DFT results

Q: What does MACE-MPA-0 (machine-learned potential) give for HfZrSn (space group P4/nmm)?
A: The shear modulus (Hill average) is 33.91 GPa, the Young's modulus (Hill average) is 91.66 GPa, the elastic constant C11 is 118.8 GPa, the elastic constant C12 is 101.4 GPa, the elastic constant C13 is 79.67 GPa and the elastic constant C33 is 171.8 GPa.

Q: What does PET-OMat-S (machine-learned potential) give for MgLaY (space group I4mm, no. 107)?
A: The shear modulus (Hill average) is 18.89 GPa, the Young's modulus (Hill average) is 47.47 GPa, the highest zone-centre vibration of the computed cell is 205.8 cm⁻¹, the energy of mixing from MgLa2 and MgY2 in the P4/mmm structure is 5.143 meV/atom, the Poisson's ratio (Hill average) is 0.257 and the longitudinal speed of sound in a polycrystal is 3.591 km/s.

Q: What does PET-OMat-S (machine-learned potential) give for In2SSe2 (space group I41md)?
A: The shear modulus (Hill average) is 13.07 GPa, the Young's modulus (Hill average) is 31.89 GPa, the elastic constant C11 is 45.62 GPa, the elastic constant C12 is 6.21 GPa, the elastic constant C13 is 9.16 GPa and the elastic constant C33 is 31.99 GPa.

Q: What does DFT (PBEsol) give for Y2ScNa3O6 (space group C2/m, monoclinic)?
A: The shear modulus (Hill average) is 60.14 GPa, the Young's modulus (Hill average) is 148.8 GPa, the Poisson's ratio (Hill average) is 0.237, the longitudinal speed of sound in a polycrystal is 6.497 km/s and the transverse speed of sound in a polycrystal is 3.813 km/s.

Task: estimate the SevenNet-l3i5 (machine-learned potential) result for Pb<sub>2</sub>CdS<sub>2</sub>Se (space group Cm, no. 8).
Answer: shear modulus (Hill average) 13.45 GPa, Young's modulus (Hill average) 34.72 GPa, Poisson's ratio (Hill average) 0.290, longitudinal speed of sound in a polycrystal 2.593 km/s, transverse speed of sound in a polycrystal 1.409 km/s and elastic Debye temperature 155.3 K

Q: What does DFT (r2SCAN) give for Zr<sub>3</sub>Rh<sub>6</sub>Fe<sub>2</sub>Co (space group C2/m, no. 12) (remark: not the ground state; doubtful)?
A: The shear modulus (Hill average) is 74.88 GPa, the Young's modulus (Hill average) is 198.7 GPa, the Poisson's ratio (Hill average) is 0.327, the longitudinal speed of sound in a polycrystal is 5.485 km/s, the transverse speed of sound in a polycrystal is 2.783 km/s and the elastic Debye temperature is 374.9 K.

Task: estimate the PET-OMat-S+D3(BJ) (machine-learned potential) result for MgZn<sub>2</sub>SeTe<sub>2</sub> (space group P3m1, no. 156).
Answer: shear modulus (Hill average) 17.94 GPa, Young's modulus (Hill average) 47.65 GPa, elastic constant C11 72.87 GPa, elastic constant C12 32.57 GPa, elastic constant C13 28.97 GPa and elastic constant C33 89.01 GPa

Task: estimate the DFT (PBEsol) result for Cu<sub>3</sub>NbSe<sub>2</sub>Te<sub>2</sub> (space group Cmm2, no. 35).
Answer: shear modulus (Hill average) 24.71 GPa, Young's modulus (Hill average) 61.16 GPa, Poisson's ratio (Hill average) 0.237, longitudinal speed of sound in a polycrystal 3.418 km/s and transverse speed of sound in a polycrystal 2.006 km/s

Q: What does PET-OMAD-S (machine-learned potential) give for RuAl<sub>5</sub> (space group Pmmm, no. 47)?
A: The shear modulus (Hill average) is 52.70 GPa, the Young's modulus (Hill average) is 137.3 GPa, the Poisson's ratio (Hill average) is 0.302, the longitudinal speed of sound in a polycrystal is 6.511 km/s, the transverse speed of sound in a polycrystal is 3.465 km/s and the elastic Debye temperature is 468.7 K.

Task: estimate the DFT (r2SCAN) result for Cu<sub>2</sub>HgGeS<sub>2</sub>Te<sub>2</sub> (space group C2, no. 5).
Answer: shear modulus (Hill average) 25.21 GPa, Young's modulus (Hill average) 66.51 GPa, Poisson's ratio (Hill average) 0.319, longitudinal speed of sound in a polycrystal 3.905 km/s, transverse speed of sound in a polycrystal 2.012 km/s and elastic Debye temperature 232.6 K

Task: estimate the Stillinger-Weber (force field) result for Cd<sub>4</sub>Hg<sub>2</sub>SSe<sub>5</sub> (space group P3m1, no. 156).
Answer: shear modulus (Hill average) 27.75 GPa, Young's modulus (Hill average) 71.15 GPa, elastic constant C11 93.52 GPa, elastic constant C12 36.31 GPa, elastic constant C13 33.04 GPa and elastic constant C33 98.18 GPa

Task: estimate the MACE-MPA-0 (machine-learned potential) result for MgCu<sub>5</sub> (space group Cmmm, no. 65).
Answer: shear modulus (Hill average) 41.28 GPa, Young's modulus (Hill average) 109.7 GPa, Poisson's ratio (Hill average) 0.329, longitudinal speed of sound in a polycrystal 4.710 km/s, transverse speed of sound in a polycrystal 2.376 km/s and elastic Debye temperature 337.8 K